Simulation summary

crystal; symmetry; functional; theoretical VBM–CBM gap [eV]
trigonal RaMnTeO6; P312; DD-r2SCANH; 4.63
monoclinic ordered Cd0.4Zn0.6Te0.1S0.3Se0.6; Pm; HSE06 hybrid DFT; 1.83